Compound	Symmetry	Case	Functional	Remark	Result
low-density amorphous structure of InGaZnO₄ at 5.53 grams per cubic centimetre	-	O atom (bonded to 2 Ga and 1 Zn; 3.46 Å from the defect) at interstitial H (charge +1; as a hydroxyl; nearest metals Ga at 2.4 Å, In at 2.7 Å, Ga at 2.8 Å, Zn at 2.9 Å and Ga at 2.9 Å)	r2SCAN	such values missed their lab check; a learned potential made the glass	¹⁷O quadrupolar coupling constant C_Q 4.94 MHz; quadrupole asymmetry parameter η 0.34
antiphase boundary on (0 0 1) with displacement vector 1/2[1 0 0] in fluorite CoSi2	-	-	PBEsol	not checked against measurements	antiphase domain boundary energy 0.594 J/m2
Cl + Ti system (two neutral atoms in free space)	-	energies in the center-of-mass system, classical scattering by the repulsive branch of the lowest state identified	scalar-relativistic Hartree-Fock	not checked against measurements	momentum-transfer cross section at 100 eV 3.40 Å²; momentum-transfer cross section at 300 eV 1.96 Å²; momentum-transfer cross section at 1000 eV 0.921 Å²; momentum-transfer cross section at 3000 eV 0.407 Å²
native oxide of tungsten, modeled as amorphous WO₃ with 4.1 OH per nm²	-	full inhibitor layer of butylphosphonic acid (bound by BuPO3H2 + OH* → PC4H10O3* + H2O), lateral cell area 1.46 nm², 1.4 molecules per square nanometre	optB88-vdW//r2SCAN+rVV10	r2SCAN+rVV10 missed its lab check on layers' densities and losses; one more molecule would fit; one patch of a glass that a learned potential made	mean ΔE_rxn per molecule -1.28 eV; reaction energy for re-adsorption of the most weakly bound molecule -1.24 eV
gas-phase dissociative ionization e⁻ + Fe(CO)4(CNMe) → Fe(CO)3(CNMe) + CO⁺ + 2 e⁻	-	CNMe: methyl isocyanide	ωB97M-V//ωB97X-D3(BJ)	the double hybrid and the other functionals disagree; a ground state's spin is unsure	0 K thermochemical limit for the reaction 15.52 eV
8-formula-unit anatase TiO₂ cell containing 1 substitutional Mg_Ti and 2 interstitial H_i	-	minimum-energy configuration among those examined, at zero applied stress	PBEsol	the same calculation in r2SCAN+rVV10 missed its lab check; these methods wrongly put other TiO2 phases below rutile	energy with the rutile phase taken as zero -21.3 meV per formula unit
Ba-doped, O-deficient tetragonal Hf₀.₅Zr₀.₅O₂ (P42/nmc) with Ba on 3.12% of cation sites and compensating vacancies on 1.56% of O sites	-	epitaxially strained to the (111) plane of the polar phase at -3% biaxial strain, in its own lowest-energy orientation, single Zr₁₆Hf₁₅BaO₆₃ SQS	r2SCAN+rVV10	not checked against measurements; the tetragonal cell is distorted, and is tetragonal only on average	shortest pseudocubic lattice parameter 5.141 angstrom; intermediate pseudocubic lattice parameter 5.152 angstrom; longest edge of the pseudocubic cell 5.253 angstrom
gas-phase reaction InCl2I → InCl2 + I	-	-	PBE0-D3(BJ)	not checked against measurements	bond dissociation enthalpy, ΔH_298 250.3 kJ mol⁻¹; reaction entropy change at 298 K, 1 bar 130 J/(mol K)
amorphous In-Ga-Zn oxide (In:Ga:Zn = 5:1:6)	-	Zn atom (bonded to 4 O; 2.96 Å from the defect) at an O vacancy (charge +2; the missing O was bonded to 2 In and 2 Zn; nearest metals Zn at 2.3 Å, In at 2.4 Å, Zn at 2.5 Å, In at 2.6 Å and Zn at 3.0 Å)	r2SCAN	such values missed their lab check; a learned potential made the glass	zinc-67 quadrupolar coupling C_Q 18.1 MHz; quadrupole asymmetry parameter η 0.16
gaseous ZrCl(NH2)2	-	name: diamidochlorozirconium	ωB97M-V without VV10//ωB97X-D3(BJ)	not checked against measurements	mean electronic polarisability at zero frequency 12.5 Å^3
4H-CSi	P6₃mc	Ru at the Si position, Wyckoff 2b site, 4-fold coordinated by C, mean neighbour distance 1.89 Å	DD-RSH-CAM	less sure for a partly filled d or f shell	(+/0) CTL above the VBM 0.81 eV; (+/0) CTL below the CBM 2.52 eV; (0/−) CTL above the VBM 2.83 eV; (0/−) CTL below the CBM 0.50 eV
gaseous Ir(C2H4)⁻	-	singlet, anion of: (ethylene)iridium	ωB97X-D3(BJ)	a ground state's spin is unsure	zero point energy (ZPE) 1.417 eV; lowest normal-mode frequency (harmonic) 510 cm⁻¹; harmonic wavenumber of the highest-frequency mode 3093 cm⁻¹
SiO₂ on polar GaN surfaces	-	Ga atom (bonded to 1 H at 1.74 Å and 4 N at 1.97 to 2.08 Å; bonded to the added H; 1.2 Å into the GaN from the interface at the N face (000-1) of GaN) at interstitial H (charge -1; 2.0 Å into the GaN from the interface at the N face (000-1) of GaN) in a stack	r2SCAN ΔSCF on HSE06 geometries	atoms' shifts narrowly missed their lab check; one small model of the interface	Ga 2p binding energy minus its average over interior sites of the GaN without the defect -0.44 eV
rutile TiO2 with 4 interstitial H and 1 Ti vacancy in 8 formula units	-	lowest in energy of the arrangements tried, relaxed to σ_ij = 0, P1 space group, indexed on the ideal rutile cell with a ≤ b	PBEsol on r2SCAN+rVV10 geometries	this method missed its lab check	a-axis high-frequency permittivity ε_∞ 6.13; high-frequency relative permittivity ε_∞ in the b direction 6.12; cc component of the high-frequency dielectric tensor ε_∞ 6.98
reaction Ru(CH2CHCH2)2(cod)(g) + 28 H2O(g) → Ru(s) + 14 CO2(g) + 39 H2(g)	-	cod: 1,5-cyclooctadiene	RPBE//rev-vdW-DF2	this method missed its lab check, putting depositions too far uphill	electronic reaction energy ΔE_r 11.14 eV; thermodynamic driving force as ΔG of reaction at 200 °C, each gas at 1 bar -8.53 eV; thermodynamic driving force as ΔG of reaction at 300 °C, each gas at 1 bar -11.18 eV; thermodynamic driving force as ΔG of reaction at 400 °C, each gas at 1 bar -13.94 eV
B4 OZn	-	Fe at the Zn position, minimum-energy configuration at every charge state	DD-r2SCAN	not checked against measurements	Ω_rel at q = 0 1.6 Å^3; dE_f/dε for biaxial strain in the (001) plane, tension positive, q = 0 -24 meV/%; strain derivative of the defect formation energy for uniaxial stress along [100] (tensile strain positive), charge state 0, minimum over defect orientations -11 meV/%; dE_f/dε for uniaxial stress ∥ [100] (ε > 0 in tension, q = 0, max. over orientations) 1 meV/%
non-polar orthorhombic (Pbcn) HfO2 with Si on 6.25% of the cation sites	-	clamped to the polar phase's (001) plane at 0% biaxial strain, in its own lowest orientation, one quasi-random Hf30Si2O64 cell	r2SCAN+rVV10	-	average volume per cation 36.22 Å^3; mean biaxial stress (tension positive) 9.2 GPa
(0001)-oriented β-Si₃N₄ with 6.0 NH₂ and 6.0 NH surface species per nm²	-	band of the skeletal bend at C bonded to three C and Hf (mixed with the skeletal bend at CH bonded to two C and Hf; the lower in wavenumber of 2 such; 4 modes per cell) at the reacting site after the step N-H* + Hf(MeCp)2Me(OMe) → N-Hf(MeCp)2(OMe)* + CH4, in-plane cell area of 1.5 nm²	r2SCAN+rVV10	such values missed their lab check in r2SCAN+rVV10; the product may have lower forms; less sure, as it couples to atoms that were held	intensity-weighted centroid of the harmonic frequencies 345 cm⁻¹; ω_harm (D in place of H) 308 cm⁻¹
a-SiO₂ surface at a coverage of 4.1 OH/nm²	-	band of the antisymmetric C-H stretch of CH3 bonded to Si (4 modes per cell) at the reacting site after the step O-H* + SiMe3Cl → O-SiMe2Cl* + CH4, in-plane cell area of 1.5 nm²	PBEsol	such values missed their lab check in r2SCAN+rVV10; one small patch, and a learned potential made the glass; the product may have lower forms	intensity-weighted centroid of the harmonic frequencies 3048 cm⁻¹
threefold-coordinated Ga atom with one dangling bond and three N neighbours, near the interface between SiO₂ and the polar faces of Al₀.₂₅Ga₀.₇₅N	-	0.5 Å deep in Al₀.₂₅Ga₀.₇₅N, measured from interface 1, its cation face (0001) adjoining SiO₂	HSE06	one site in one model	integrated spin density in charge state -1 0.00 Bohr magnetons; nearest-neighbour distance of the Ga atom (Ga–N), q = -1 2.175 angstrom; net atomic charge on the Ga atom from IAO population analysis, charge state -1 0.35 e
tetragonal F₂Mg	-	C interstitial	r2SCAN	the spin is unsure; a lower state may be missing; the guest may have taken a host atom's site	number of unpaired electrons in the -3 charge state 1; m_loc(C), q = -3, PAW-sphere projection 0.38 Bohr magnetons
the aqueous half-reaction [Fe(CN)2(H2O)4]⁺ + e⁻ ⇌ [Fe(CN)2(H2O)4]	-	ligand, in any protonation state: cyanide	ωB97M-V/C-PCM//B3LYP-D4 with no outer waters and a literature proton hydration energy	the same calculation in ωB97M-V/SMD missed its lab check	E°_red (vs. SHE) 1.79 V
free-standing Hf₀.₅Zr₀.₅O₂ slab (parent phase: polar orthorhombic Pca21, orientation: (100), cation layers: 7)	-	[001] polar axis, Hf and Zr on alternating atomic planes, pristine surfaces	r2SCAN+rVV10	not checked against measurements	layer-resolved ECoN, cation layer 1 from the positive (P+) polar surface 4.8; layer-resolved ECoN, cation layer 2 from the positive (P+) polar surface 6.2; layer-resolved ECoN, cation layer 3 from the positive (P+) polar surface 6.5; layer-resolved ECoN, cation layer 4 from the positive (P+) polar surface 6.6; layer-resolved ECoN, cation layer 5 from the positive (P+) polar surface 6.6; layer-resolved ECoN, cation layer 6 from the positive (P+) polar surface 6.2
amorphous MoO3 with 4.1 OH per nm² (a model of molybdenum's native oxide) versus amorphous SiO2 with 4.1 OH per nm²	-	initial uptake of tricarbonyl(1,3-cyclohexadiene)ruthenium with no inhibitor, precursor at 10 Pa	transition-state theory on optB88-vdW//r2SCAN+rVV10 (no better than guessing on published processes)	r2SCAN+rVV10 missed its lab check on sticking probabilities; first steps on ideal surfaces, not a film's selectivity; one patch of a glass that a learned potential made; the limits are for a further step that takes 1 s or no time; the slab has a lower form; this approach missed its lab check on selectivity; uptake on SiO2 may be too low; uptake on oxidised Mo is rough	lower limit of the base-10 logarithm of the rate of uptake on oxidised Mo relative to that on SiO₂ at 150 °C -1.5; lower limit of the base-10 logarithm of the rate of uptake on oxidised Mo relative to that on SiO₂ at 250 °C -1.3; lower limit of the base-10 logarithm of the rate of uptake on oxidised Mo relative to that on SiO₂ at 350 °C -1.1; upper limit of the base-10 logarithm of the uptake rate on oxidised molybdenum relative to SiO₂ at 150 °C 6.9; upper limit of the base-10 logarithm of the uptake rate on oxidised molybdenum relative to SiO₂ at 250 °C 7.2; upper limit of the base-10 logarithm of the uptake rate on oxidised molybdenum relative to SiO₂ at 350 °C 5.8
hydrogenated amorphous silicon carbide (a-SiC:H, 42 at.% H, Si₄₀C₄₄H₆₀ cell)	-	reaction Si-H + H2 → Si-H + H2 of one molecule with one Si-H bond, one 1.48 Å bond taken as typical, bond lengths at the attacked Si: 1.48 Å to H and 1.84, 1.88, 1.95 Å to C, outgoing H attached to 1 Si	r2SCAN+rVV10	not checked against measurements; the glass is a bond-switching model	energy of the molecular precursor state relative to the gas-phase molecule plus the empty glass 0.09 eV
HBr on aminated m-HfO₂(001) with 3.8 nm⁻² of bridging NH₂ and 3.8 nm⁻² of bridging OH	-	molecular adsorption, coverage 0.95 nm⁻²	r2SCAN+rVV10	the surface is metastable, as it has a lower form; at best metastable, as a reacted form is lower in r2SCAN+rVV10	shortest Br_ads–Hf_surf bond distance 3.42 angstrom; shortest hydrogen bond donated by surface N-H groups, H···Br distance 2.71 angstrom; largest Br-H bond length change upon adsorption 0.007 angstrom
the reaction Al(CH3)2* + RhF6* → Al(CH3)2F* + RhF5* on Rh(111)	-	-	harmonic transition-state theory on optB88-vdW//rev-vdW-DF2	the same calculation in rev-vdW-DF2 missed its lab check on barriers; the saddle is only one stage's, and another may be higher; DFT didn't follow the whole path	log10 of the site-normalized backward rate constant in s⁻¹ at unit coverages, 300 °C -8.4
N + P system (two neutral atoms in free space)	-	state: lowest found, energy reference: free atoms	scalar-relativistic Hartree-Fock	not checked against measurements	pair interaction energy at an interatomic distance of 0.8 Å 71.36 eV; pair interaction energy at an interatomic distance of 0.9 Å 39.88 eV; pair interaction energy at an interatomic distance of 1 Å 20.21 eV; pair interaction energy at an interatomic distance of 1.1 Å 8.766 eV; pair interaction energy at an interatomic distance of 1.2 Å 2.496 eV; pair interaction energy at an interatomic distance of 1.3 Å -0.585 eV
SiCl₂I₂ adsorbed on the Si-terminated C54 TiSi₂(111) surface	-	-	detailed balance with unit sticking on rev-vdW-DF2	this method missed its lab check on binding energies	log10(k_des/s⁻¹) at 200 °C 11.3; log10(k_des/s⁻¹) at 300 °C 12.3; log10(k_des/s⁻¹) at 400 °C 12.9
bare RuAl(110)	-	surface Al atom (bonded to 6 Ru and 4 Al, and to 2 C and Ru of the adsorbate; 0.1 Å below the adsorbate-free surface's top heavy atom) beside reacted tricarbonyl(2,3-dimethylbutadiene)ruthenium (split into C8H10O2Ru (on Al and Ru) and CO (on Ru)), coverage 1.00 per nm²	r2SCAN+rVV10	other products may be lower	Al-Ru bond length (min) 2.47 angstrom; largest bonded Al–Ru distance 2.69 angstrom; length of the shortest aluminum–aluminum bond 2.88 angstrom; longest Al–Al bond length 3.02 angstrom; closest Al–C contact distance to the adsorbate 2.28 angstrom; distance from Al to its farthest bonded C neighbour in the adsorbate 2.34 angstrom
symmetric [11̄0] tilt grain boundary on the (112) plane of C11b MoSi₂ containing Ni in place of Mo	-	GB solute coverage = 4.89 atoms nm⁻²	LAK + Landauer transport	the same calculation in r2SCAN missed its lab check on pure metals' clean boundaries; the solute changed the boundary's structure; may not be converged; sensitive to the cell, as the crystal has few channels	solute contribution to the specific grain boundary resistance 36.4 fΩ m²; Sharvin-corrected specific resistance 52.8 fΩ m²; mean electron reflection probability 86.0 %; Landauer conductance divided by cross-sectional area 0.01629 ×10¹⁵ S/m²
4-atom iridium cluster supported on hydroxylated α-Al₂O₃(0001) bearing 15.3 bridging OH per square nanometre	-	lowest in energy among the flat-lying isomers	r2SCAN+rVV10	the flat form isn't level	shortest Ir-Ir internuclear distance in the cluster 2.36 angstrom; shortest distance to a surface O atom 2.11 angstrom; net atomic charge summed over the cluster, Bader method -0.12 e; cluster net spin magnetic moment from Hirshfeld analysis 3.9 Bohr magnetons; energy to detach the cluster from the support with its shape held frozen (positive if bound) 3.17 eV